Simulation summary

Q: What does r²SCAN give for tetragonal CoCu₃Al₄ (space group P4/mmm)?
A: The net moment is 0.09 μB/atom.

Q: What does PBEsol give for Cu4CoSnSiS7 (space group P1) (remark: not the ground state)?
A: The net moment is 0.21 μB/atom.

Q: What does r²SCAN give for orthorhombic MgZnV₂O₆ (space group Amm2)?
A: The net moment is 0.20 μB/atom.

Task: estimate the HSE12s result for the (001) surface plane of orthorhombic V₂MoGe₆ (space group C222) (13.2-Å-thick slab).
Answer: net moment 0.51 μB/atom